{"compound": "4H-SiC", "space_group": "P63mc", "system": "Mg on Si's site next to P on C's site, 4H polytype, charge +1, spin 1, on the quasi-cubic site of C and the quasi-cubic site of Si, about Cs symmetry, nucleus: P with 3 Si at 2.14 to 2.16 Å and 1 Mg at 2.36 Å, part of the defect, 3.19 Å from the atom with the most spin", "method": "HSE06", "remark": "the isotropic part lacks core polarization", "isotropic ³¹P hyperfine coupling a [MHz]": 131, "axial ³¹P hyperfine coupling b (A∥ = a + 2b) [MHz]": 26.0}